Calculated properties

monoclinic ordered GeSe0.75Te0.25 in #6, +0.8% uniaxial strain along [010] | evGW@r2SCAN | calculated band gap 1.03 eV
trigonal GeSb4Se7 in #164, +1% uniaxial strain along [1-100] | r2SCAN+rVV10 | calculated smallest direct gap 0.195 eV